{"formula": "antifluorite rubidium oxide", "xc": "SevenNet-l3i5 (machine-learned potential)", "E_f [eV per atom]": -0.91, "observed": "formation enthalpy = -1.17 eV/atom (298 K)"}